Computed values

* monoclinic Ag2HgSnSTe3 (Cm), 2 GPa: PET-OMat-S (machine-learned potential) minimum optical phonon frequency ω_min at the Γ point (imaginary modes negative) 30.50 cm^-1
* rutile HfO2 (P42/mnm): PET-OMat-S (machine-learned potential) lattice thermal conductivity at 300 K, averaged over x, y and z 20.95 W/m-K, in-plane (⊥ c) lattice thermal conductivity at 300 K 17.91 W/m-K, c-axis κ_lat at 300 K 27.02 W/m-K, lattice thermal conductivity (κxx + κyy + κzz)/3 at 300 K with one isotope per element 21.06 W/m-K [experimental value: HfO2 (monoclinic, P21/c): thermal conductivity = 1.14 W/(m K); HfO2 (phase not stated): thermal conductivity = 1.1 W/(m K) (298 K), thermal conductivity = 1.73 W/(m K) (ceramic)]
* half-Heusler YPdSb (F-43m), -2.4% biaxial strain in the (001) plane: r2SCAN average volume per atom 23.1 Å³/atom
* monoclinic CsHF (C2/m), 4.5 GPa: PBEsol average volume per atom 17.6 Å³/atom